First-principles data

Calculations on Ti3Si5C8 in P3m1 with PBEsol yield a calculated largest energy gap near the Fermi level of 0.690 eV and a calculated ε(lowest unoccupied) − ε(highest occupied) of 0.690 eV.
With r2SCAN, we obtain for a neutral S interstitial in Cd6S5Se in R3 (24-atom cell) a calculated largest energy gap near the Fermi level of 1.316 eV and a calculated ε(lowest unoccupied) − ε(highest occupied) of 1.316 eV.
Calculations on Cd6SSe2Te3 in Pmm2 with HSE12s yield a calculated largest energy gap near the Fermi level of 1.388 eV and a calculated ε(lowest unoccupied) − ε(highest occupied) of 1.388 eV.
With DD-r²SCANH, we obtain for Al on the Ga site (AlGa) in tetragonal Ga₂S₃ (gallium sesquisulfide) in I4₁md, no. 109 (1 in 16) a calculated largest energy gap near the Fermi level of 4.548 eV and a calculated ε(lowest unoccupied) − ε(highest occupied) of 4.548 eV. Experiment gives undoped Ga2S3 (α) a band gap of 3.42 eV (77 K, transmission and reflectivity).
With RS-DDH, we obtain for 21R-silicon carbide a calculated largest energy gap near the Fermi level of 2.855 eV and a calculated ε(lowest unoccupied) − ε(highest occupied) of 2.855 eV. Measurements on SiC (R3m) find a band gap of 2.85 eV (21R).
With HSE06, we obtain for tetragonal potassium niobium oxide a calculated largest energy gap near the Fermi level of 2.954 eV and a calculated ε(lowest unoccupied) − ε(highest occupied) of 2.954 eV.
Calculations on Cl substituting for Se in BaAg2SnS3Se in P1 (1 in 4) with r2SCAN yield a calculated largest energy gap near the Fermi level of 0.736 eV and a calculated ε(lowest unoccupied) − ε(highest occupied) of 0.000 eV.
With HSE06, we obtain for orthorhombic AgHg₂BS₄ in Pmn2₁, no. 31 a calculated largest energy gap near the Fermi level of 1.660 eV and a calculated ε(lowest unoccupied) − ε(highest occupied) of 1.660 eV.